Relaxed structures from a DFT study of Al(CH3CH(CH2)CH3)2(acac) adsorbed on Al/Ru-terminated RuAl(110)

They can include metastable forms and reference structures, such as a clean host or a free molecule. Learned potentials proposed many of the starting structures, and made any amorphous part.

A slab (Al57C13H25O2Ru56), relaxed in rev-vdW-DF2 with the first 56 atoms held:
153
Lattice="14.6617 0 0 -4.8872 12.0953 0 0 0 27.5" pbc="T T F"
Al 3.665 0 6
Al 10.996 0 6
Ru 1.222 0.864 6
Ru 8.553 0.864 6
Al 6.109 1.728 6
Al 13.44 1.728 6
Ru 3.665 2.592 6
Ru 10.996 2.592 6
Al 1.222 3.456 6
Al 8.553 3.456 6
Ru -1.222 4.32 6
Ru 6.109 4.32 6
Al 3.665 5.184 6
Al 10.996 5.184 6
Ru 1.222 6.048 6
Ru 8.553 6.048 6
Al -1.222 6.912 6
Al 6.109 6.912 6
Ru 3.665 7.776 6
Ru 10.996 7.776 6
Al 1.222 8.639 6
Al 8.553 8.639 6
Ru -1.222 9.503 6
Ru 6.109 9.503 6
Al -3.665 10.367 6
Al 3.665 10.367 6
Ru 1.222 11.231 6
Ru 8.553 11.231 6
Al 0 0 8.116
Al 7.331 0 8.116
Ru 4.887 0.864 8.116
Ru 12.218 0.864 8.116
Al 2.444 1.728 8.116
Al 9.774 1.728 8.116
Ru 0 2.592 8.116
Ru 7.331 2.592 8.116
Al 4.887 3.456 8.116
Al 12.218 3.456 8.116
Ru 2.444 4.32 8.116
Ru 9.774 4.32 8.116
Al 0 5.184 8.116
Al 7.331 5.184 8.116
Ru -2.444 6.048 8.116
Ru 4.887 6.048 8.116
Al 2.444 6.912 8.116
Al 9.774 6.912 8.116
Ru 0 7.776 8.116
Ru 7.331 7.776 8.116
Al -2.444 8.639 8.116
Al 4.887 8.639 8.116
Ru 2.444 9.503 8.116
Ru 9.774 9.503 8.116
Al 0 10.367 8.116
Al 7.331 10.367 8.116
Ru -2.444 11.231 8.116
Ru 4.887 11.231 8.116
Ru 1.222 0.865 10.21
Ru 8.56 0.871 10.211
Al 6.101 1.72 10.196
Al 13.445 1.736 10.197
Ru 3.652 2.59 10.208
Ru 11.001 2.593 10.211
Al 1.219 3.457 10.218
Al 8.556 3.467 10.201
Ru -1.227 4.316 10.205
Ru 6.105 4.322 10.205
Al 3.662 5.181 10.226
Al 10.992 5.188 10.212
Ru 1.208 6.04 10.193
Ru 8.552 6.062 10.218
Al -1.233 6.905 10.203
Al 6.107 6.897 10.236
Ru 3.683 7.781 10.239
Ru 10.996 7.782 10.207
Al 1.237 8.645 10.215
Al 8.558 8.651 10.2
Ru -1.217 9.493 10.206
Ru 6.099 9.494 10.237
Al -3.658 10.371 10.209
Ru 1.227 11.21 10.222
Ru 8.564 11.249 10.197
Al -1.22 12.088 10.201
Al 6.094 12.093 10.206
Al 3.66 10.368 10.315
Al 0.009 0.001 12.347
Al 7.312 0.011 12.271
Ru 4.866 0.858 12.296
Ru 12.235 0.878 12.271
Al 2.422 1.732 12.346
Al 9.787 1.742 12.329
Ru -0.027 2.583 12.3
Ru 7.332 2.582 12.283
Al 4.885 3.422 12.295
Al 12.206 3.464 12.346
Ru 2.428 4.31 12.33
Ru 9.765 4.322 12.308
Al -0.004 5.17 12.323
Al 7.327 5.162 12.333
Ru -2.43 6.041 12.312
Al 2.433 6.893 12.251
Al 9.823 6.91 12.343
Ru 7.412 7.732 12.293
Ru -0.007 7.754 12.274
Al -2.443 8.642 12.337
Al 4.954 8.616 12.345
Ru 9.773 9.517 12.298
Al -0.014 10.35 12.312
Al 7.339 10.392 12.259
Ru -2.438 11.24 12.305
Ru 4.874 6.008 12.367
Ru 2.404 9.512 12.539
Ru 4.893 11.271 12.477
H 4.828 5.379 14.18
O 5.497 8.864 14.205
H 2.417 4.403 14.41
C 5.468 10.31 14.362
C 2.865 10.185 14.524
C 4.166 10.902 14.514
O 2.858 8.798 14.588
H 7.571 10.391 14.921
C 4.681 5.997 15.135
H 1.631 11.872 15.126
H 4.146 11.853 15.057
H 1.87 5.922 15.217
H 6.651 11.885 15.242
H 4.521 3.177 15.289
Al 4.344 7.948 15.322
H 0.834 10.278 15.255
C 6.596 10.787 15.251
C 2.36 4.954 15.397
C 1.785 10.812 15.381
H 5.705 5.949 15.56
H 1.701 4.335 16.025
C 3.757 5.095 15.988
C 4.383 3.72 16.24
H 6.433 10.441 16.285
H 2.088 10.749 16.442
H 5.37 3.815 16.717
H 7.012 7.737 16.706
H 3.745 3.098 16.887
H 3.631 5.594 16.97
C 4.374 8.499 17.225
H 4.549 9.59 17.318
H 3.343 8.353 17.608
C 6.816 7.985 17.762
H 7.095 9.042 17.909
H 5.159 6.667 18.064
C 5.354 7.753 18.154
H 7.495 7.378 18.38
C 5.136 8.13 19.623
H 5.32 9.207 19.773
H 4.102 7.922 19.937
H 5.814 7.576 20.291

A slab (Al57C13H25O2Ru56), relaxed in rev-vdW-DF2 with the first 56 atoms held:
153
Lattice="14.6617 0 0 -4.8872 12.0953 0 0 0 27.5" pbc="T T F"
Al 3.665 0 6
Al 10.996 0 6
Ru 1.222 0.864 6
Ru 8.553 0.864 6
Al 6.109 1.728 6
Al 13.44 1.728 6
Ru 3.665 2.592 6
Ru 10.996 2.592 6
Al 1.222 3.456 6
Al 8.553 3.456 6
Ru -1.222 4.32 6
Ru 6.109 4.32 6
Al 3.665 5.184 6
Al 10.996 5.184 6
Ru 1.222 6.048 6
Ru 8.553 6.048 6
Al -1.222 6.912 6
Al 6.109 6.912 6
Ru 3.665 7.776 6
Ru 10.996 7.776 6
Al 1.222 8.639 6
Al 8.553 8.639 6
Ru -1.222 9.503 6
Ru 6.109 9.503 6
Al -3.665 10.367 6
Al 3.665 10.367 6
Ru 1.222 11.231 6
Ru 8.553 11.231 6
Al 0 0 8.116
Al 7.331 0 8.116
Ru 4.887 0.864 8.116
Ru 12.218 0.864 8.116
Al 2.444 1.728 8.116
Al 9.774 1.728 8.116
Ru 0 2.592 8.116
Ru 7.331 2.592 8.116
Al 4.887 3.456 8.116
Al 12.218 3.456 8.116
Ru 2.444 4.32 8.116
Ru 9.774 4.32 8.116
Al 0 5.184 8.116
Al 7.331 5.184 8.116
Ru -2.444 6.048 8.116
Ru 4.887 6.048 8.116
Al 2.444 6.912 8.116
Al 9.774 6.912 8.116
Ru 0 7.776 8.116
Ru 7.331 7.776 8.116
Al -2.444 8.639 8.116
Al 4.887 8.639 8.116
Ru 2.444 9.503 8.116
Ru 9.774 9.503 8.116
Al 0 10.367 8.116
Al 7.331 10.367 8.116
Ru -2.444 11.231 8.116
Ru 4.887 11.231 8.116
Al 3.664 0.006 10.203
Ru 1.218 0.864 10.211
Ru 8.541 0.863 10.192
Al 6.095 1.72 10.204
Al 13.439 1.721 10.218
Ru 3.655 2.592 10.201
Ru 11.011 2.599 10.19
Al 1.223 3.455 10.214
Al 8.553 3.46 10.194
Ru -1.213 4.319 10.204
Ru 6.095 4.324 10.211
Al 3.674 5.2 10.231
Al 11.009 5.189 10.199
Ru 1.223 6.039 10.197
Ru 8.552 6.056 10.194
Al -1.213 6.913 10.198
Ru 3.674 7.783 10.247
Ru 11.012 7.783 10.187
Al 1.207 8.621 10.191
Al 8.569 8.649 10.207
Ru -1.226 9.509 10.203
Al -3.672 10.373 10.208
Al 3.677 10.376 10.221
Ru 1.213 11.216 10.201
Ru 8.54 11.227 10.246
Al 6.106 12.093 10.23
Al 6.087 6.902 10.257
Ru 6.121 9.495 10.328
Al 9.774 1.799 12.248
Al 7.264 0.014 12.312
Ru 4.859 0.86 12.307
Ru 12.203 0.893 12.332
Al 2.435 1.742 12.35
Ru 0.006 2.593 12.3
Ru 7.331 2.576 12.281
Al 4.896 3.418 12.308
Al 12.231 3.477 12.328
Ru 2.457 4.315 12.291
Ru 9.788 4.339 12.281
Al 7.347 5.113 12.285
Al 0.03 5.168 12.345
Ru -2.39 6.049 12.295
Al 2.426 6.907 12.288
Al 9.874 6.885 12.269
Ru -0.007 7.766 12.305
Al -2.433 8.652 12.323
Ru 2.328 9.541 12.264
Ru 9.804 9.495 12.3
Al -0.074 10.373 12.35
Ru -2.463 11.261 12.296
Al 14.639 0.003 12.35
Ru 7.481 7.66 12.392
Al 4.765 8.714 12.367
Ru 4.818 11.342 12.36
Al 7.291 10.385 12.479
Ru 4.904 6.02 12.555
H 9.353 0.067 14.114
H 4.251 5.354 14.16
C 5.5 7.246 14.287
O 4.802 8.502 14.267
C 7.753 8.547 14.342
O 7.137 9.846 14.345
H 11.748 1.193 14.367
C 6.948 7.363 14.479
H 9.812 9.294 14.462
C 4.755 6.13 14.927
H 9.463 2.395 15.035
H 7.428 6.507 14.964
C 9.094 8.628 15.02
H 9.567 7.642 15.13
C 4.692 11.639 15.105
Al 5.546 9.868 15.278
C 11.774 0.843 15.442
H 3.872 6.489 15.47
H 3.668 11.528 15.512
H 7.513 12.038 15.49
H 5.386 5.484 15.552
C 10.345 0.607 15.937
H 12.273 1.652 15.996
C 9.569 1.925 16.03
H 8.985 9.098 16.015
H 8.555 1.759 16.423
H 3.055 9.012 16.52
H 10.082 2.649 16.683
H 10.436 0.2 16.965
H 6.03 8.199 17.202
C 5.775 9.277 17.151
H 3.518 7.671 17.596
C 3.323 8.757 17.559
H 6.654 9.797 17.582
H 4.299 10.61 18.007
C 4.549 9.532 18.052
H 2.441 8.955 18.187
C 4.837 9.191 19.518
H 5.083 8.121 19.62
H 5.694 9.768 19.898
H 3.97 9.402 20.164

A slab (Al57C13H25O2Ru56), relaxed in rev-vdW-DF2 with the first 56 atoms held:
153
Lattice="14.6617 0 0 -4.8872 12.0953 0 0 0 27.5" pbc="T T F"
Al 3.665 0 6
Al 10.996 0 6
Ru 1.222 0.864 6
Ru 8.553 0.864 6
Al 6.109 1.728 6
Al 13.44 1.728 6
Ru 3.665 2.592 6
Ru 10.996 2.592 6
Al 1.222 3.456 6
Al 8.553 3.456 6
Ru -1.222 4.32 6
Ru 6.109 4.32 6
Al 3.665 5.184 6
Al 10.996 5.184 6
Ru 1.222 6.048 6
Ru 8.553 6.048 6
Al -1.222 6.912 6
Al 6.109 6.912 6
Ru 3.665 7.776 6
Ru 10.996 7.776 6
Al 1.222 8.639 6
Al 8.553 8.639 6
Ru -1.222 9.503 6
Ru 6.109 9.503 6
Al -3.665 10.367 6
Al 3.665 10.367 6
Ru 1.222 11.231 6
Ru 8.553 11.231 6
Al 0 0 8.116
Al 7.331 0 8.116
Ru 4.887 0.864 8.116
Ru 12.218 0.864 8.116
Al 2.444 1.728 8.116
Al 9.774 1.728 8.116
Ru 0 2.592 8.116
Ru 7.331 2.592 8.116
Al 4.887 3.456 8.116
Al 12.218 3.456 8.116
Ru 2.444 4.32 8.116
Ru 9.774 4.32 8.116
Al 0 5.184 8.116
Al 7.331 5.184 8.116
Ru -2.444 6.048 8.116
Ru 4.887 6.048 8.116
Al 2.444 6.912 8.116
Al 9.774 6.912 8.116
Ru 0 7.776 8.116
Ru 7.331 7.776 8.116
Al -2.444 8.639 8.116
Al 4.887 8.639 8.116
Ru 2.444 9.503 8.116
Ru 9.774 9.503 8.116
Al 0 10.367 8.116
Al 7.331 10.367 8.116
Ru -2.444 11.231 8.116
Ru 4.887 11.231 8.116
Ru 1.221 0.875 10.208
Ru 8.539 0.865 10.207
Al 6.103 1.728 10.211
Al 13.429 1.731 10.196
Ru 3.67 2.593 10.207
Ru 10.978 2.589 10.19
Al 1.232 3.468 10.203
Al 8.55 3.463 10.225
Ru -1.214 4.325 10.192
Ru 6.11 4.318 10.214
Al 3.667 5.178 10.206
Al 10.997 5.192 10.236
Ru 1.23 6.063 10.201
Ru 8.567 6.053 10.246
Al -1.233 6.906 10.225
Al 6.115 6.904 10.207
Ru 3.67 7.77 10.204
Al 8.53 8.627 10.197
Al 1.237 8.655 10.188
Ru -1.218 9.493 10.244
Ru 6.091 9.497 10.188
Al -3.631 10.391 10.238
Al 3.657 10.367 10.199
Ru 1.221 11.236 10.202
Ru 8.554 11.227 10.198
Al -1.226 12.088 10.194
Al 6.093 12.092 10.199
Ru 10.987 7.797 10.346
Al 12.222 3.387 12.245
Al 7.292 0.009 12.349
Al -0.025 0.065 12.29
Ru 4.839 0.836 12.286
Ru 12.195 0.843 12.282
Al 2.434 1.734 12.327
Al 9.753 1.716 12.326
Ru 0.007 2.597 12.284
Ru 7.307 2.578 12.306
Ru 2.465 4.309 12.309
Ru 9.789 4.301 12.342
Al 0.06 5.163 12.308
Al 7.358 5.17 12.349
Ru 4.914 6.012 12.298
Al 2.526 6.888 12.348
Ru 0.127 7.732 12.267
Ru 7.303 7.777 12.293
Al 4.88 8.625 12.325
Ru 2.452 9.501 12.303
Al 0.019 10.365 12.308
Al 7.237 10.387 12.269
Ru 4.836 11.232 12.296
Al 4.887 3.426 12.352
Ru -2.38 5.948 12.371
Al -2.301 8.573 12.398
Ru 9.646 9.616 12.36
Al 9.809 6.907 12.496
Ru -2.474 11.206 12.453
H -2.015 5.11 14.095
H 10.219 3.967 14.332
O 9.995 7.523 14.341
O -2.302 8.812 14.28
C 9.415 8.838 14.347
C -2.938 10.132 14.307
C 10.252 10.011 14.428
H 7.367 8.115 14.526
H 9.772 10.879 14.895
H 12.481 2.801 15.029
C -2.266 5.655 15.071
C 8.089 8.793 15.056
H 7.624 9.785 15.136
H -1.193 11.08 15.204
Al 11.591 7.453 15.269
C -2.28 11.028 15.349
H -2.69 12.048 15.307
C 10.178 4.382 15.386
H 9.572 5.297 15.381
H -1.248 5.752 15.499
C 11.602 4.608 15.898
C 12.36 3.281 16.017
H 9.65 3.611 15.966
H 8.216 8.364 16.067
H -1.294 3.438 16.432
H -2.478 10.623 16.358
H -0.604 8.187 16.629
H 11.825 2.569 16.665
H 11.498 5.024 16.919
C 11.321 7.924 17.172
H -3.616 8.99 17.297
H 10.436 7.363 17.534
C -0.883 8.373 17.68
H -1.034 9.46 17.791
H -1.915 6.527 18.003
C -2.144 7.607 18.093
H -0.023 8.094 18.307
C -2.472 7.88 19.565
H -2.7 8.949 19.713
H 11.31 7.304 19.889
H -1.63 7.62 20.226

A slab (Al57C13H25O2Ru56), relaxed in rev-vdW-DF2 with the first 56 atoms held:
153
Lattice="14.6617 0 0 -4.8872 12.0953 0 0 0 27.5" pbc="T T F"
Al 3.665 0 6
Al 10.996 0 6
Ru 1.222 0.864 6
Ru 8.553 0.864 6
Al 6.109 1.728 6
Al 13.44 1.728 6
Ru 3.665 2.592 6
Ru 10.996 2.592 6
Al 1.222 3.456 6
Al 8.553 3.456 6
Ru -1.222 4.32 6
Ru 6.109 4.32 6
Al 3.665 5.184 6
Al 10.996 5.184 6
Ru 1.222 6.048 6
Ru 8.553 6.048 6
Al -1.222 6.912 6
Al 6.109 6.912 6
Ru 3.665 7.776 6
Ru 10.996 7.776 6
Al 1.222 8.639 6
Al 8.553 8.639 6
Ru -1.222 9.503 6
Ru 6.109 9.503 6
Al -3.665 10.367 6
Al 3.665 10.367 6
Ru 1.222 11.231 6
Ru 8.553 11.231 6
Al 0 0 8.116
Al 7.331 0 8.116
Ru 4.887 0.864 8.116
Ru 12.218 0.864 8.116
Al 2.444 1.728 8.116
Al 9.774 1.728 8.116
Ru 0 2.592 8.116
Ru 7.331 2.592 8.116
Al 4.887 3.456 8.116
Al 12.218 3.456 8.116
Ru 2.444 4.32 8.116
Ru 9.774 4.32 8.116
Al 0 5.184 8.116
Al 7.331 5.184 8.116
Ru -2.444 6.048 8.116
Ru 4.887 6.048 8.116
Al 2.444 6.912 8.116
Al 9.774 6.912 8.116
Ru 0 7.776 8.116
Ru 7.331 7.776 8.116
Al -2.444 8.639 8.116
Al 4.887 8.639 8.116
Ru 2.444 9.503 8.116
Ru 9.774 9.503 8.116
Al 0 10.367 8.116
Al 7.331 10.367 8.116
Ru -2.444 11.231 8.116
Ru 4.887 11.231 8.116
Ru 1.223 0.868 10.195
Al 6.112 1.723 10.229
Al 13.424 1.729 10.232
Ru 3.657 2.575 10.184
Ru 10.987 2.588 10.248
Al 8.54 3.447 10.221
Al 1.22 3.456 10.209
Ru -1.217 4.321 10.198
Ru 6.109 4.323 10.191
Al 3.652 5.171 10.195
Al 11.014 5.194 10.191
Ru 1.211 6.05 10.205
Ru 8.569 6.05 10.204
Al -1.227 6.912 10.204
Al 6.116 6.911 10.198
Ru 3.658 7.758 10.187
Ru 11.001 7.786 10.206
Al 1.22 8.645 10.216
Al 8.556 8.646 10.202
Ru -1.222 9.502 10.212
Ru 6.106 9.512 10.194
Al -3.663 10.377 10.201
Al 3.651 10.353 10.21
Ru 1.23 11.238 10.248
Ru 8.551 11.251 10.212
Al -1.218 12.088 10.212
Al 11.012 0.022 10.254
Ru 8.558 0.85 10.331
Al 4.812 3.455 12.246
Al 0.035 0.003 12.307
Ru 4.857 0.865 12.326
Al 2.422 1.729 12.32
Ru 0.003 2.6 12.292
Al 12.223 3.476 12.29
Ru 2.417 4.328 12.3
Ru 9.767 4.442 12.264
Al -0.017 5.18 12.345
Al 7.316 5.236 12.31
Ru 4.868 6.016 12.277
Ru -2.447 6.054 12.306
Al 2.428 6.9 12.325
Ru -0.018 7.759 12.296
Ru 7.343 7.781 12.291
Al 4.908 8.545 12.264
Al -2.432 8.643 12.348
Ru 2.46 9.464 12.306
Ru 9.807 9.521 12.298
Al 7.402 10.335 12.29
Al 0.017 10.352 12.346
Ru -2.438 11.223 12.301
Al 9.745 1.871 12.377
Ru 7.248 2.681 12.358
Al 9.789 6.983 12.352
Ru 4.954 11.057 12.393
Al 7.324 0.034 12.477
Ru 12.236 0.845 12.555
H 13.087 1.233 14.143
H 6.594 3.271 14.1
O 7.883 0.003 14.341
C 10.881 0.687 14.293
O 9.928 1.762 14.285
C 4.017 11.087 14.337
H 4.775 1.375 14.401
H 2.631 9.384 14.437
C 5.402 11.453 14.481
C 12.188 1.018 14.917
H 4.357 3.969 14.979
C 3.493 9.844 15.003
H 6.049 10.715 14.967
C 7.017 2.911 15.102
H 4.267 9.074 15.121
Al 8.388 1.501 15.292
H 12.593 0.211 15.542
C 5.061 1.293 15.49
H 12.152 1.975 15.454
H 7.47 3.847 15.48
H 5.699 0.404 15.597
C 5.753 2.582 15.94
H 4.119 1.12 16.031
C 4.769 3.755 15.982
H 3.069 10.097 15.993
H 5.263 4.673 16.335
H 3.916 3.541 16.646
H 9.792 3.639 16.596
H 6.102 2.406 16.977
C 8.851 1.017 17.156
H 4.208 12.036 17.233
H 10.928 1.571 17.35
C 9.761 3.341 17.657
H 7.927 1.137 17.76
C 9.969 1.833 17.835
H 8.782 3.647 18.064
H 10.535 3.921 18.183
C 10.102 1.483 19.321
H 10.27 0.405 19.46
H 10.937 2.024 19.794
H 9.179 1.75 19.86
